DFT results

crystal & space group & system & method & surface energy [J m⁻²] \\
\hline
ThSi2 & P6/mmm & (21-30) surface & r2SCAN meta-GGA & 1.0 \\
orthorhombic Cs1 F4 I1 O1 (110) & Pnma & - & r2SCAN+rVV10 & 0.2 \\